DFT results

the bcc W Σ9 (114)[1-10] symmetrical tilt grain boundary containing Ta (1.17 solutes per nm² of boundary) was studied in RPBE (remark: the same calculation in r2SCAN missed its lab check), where its segregation energy from its most stable site in bulk W (negative if bound) (most stable site) equals -0.62 eV.